1. InZnCsP₂ (#12), (100) facet, 13.3 Å thick: r2SCAN surface formation energy 0.5 J/m^2
2. Sn₄CdSe₅ (#87), (100) facet, 9.3 Å thick: HSE06 (remark: doubtful: it includes the strain energy of another functional's geometry) surface formation energy 0.2 J/m^2
3. Nb₃Ti₂N₅ (#139), (110) facet, 8.6 Å thick: PBEsol surface formation energy 1.4 J/m^2
4. CsAuF₆ (cesium hexafluoroaurate) (#166), (112̄0) facet, 4.0 Å thick: HSE12 (remark: doubtful: it includes the strain energy of another functional's geometry) surface formation energy 0.1 J/m^2
5. Li4CuNBr2 (Immm), (100) surface, 9.1 Å film: HISS+SOC (remark: doubtful: it includes the strain energy of another functional's geometry) surface formation energy 0.8 J/m^2
6. PdRuLa₂ (#225), (110) facet, 10.1 Å thick: PET-OMat-S (machine-learned potential) surface formation energy 0.7 J/m^2
7. Hf4AlP (I422), (100) surface, 9.8 Å film: r2SCAN surface formation energy 2.5 J/m^2
8. FeNi2 (I4/mmm), (110) surface, 8.7 Å film: r2SCAN+rVV10 (remark: doubtful: it includes the strain energy of another functional's geometry) surface formation energy 2.8 J/m^2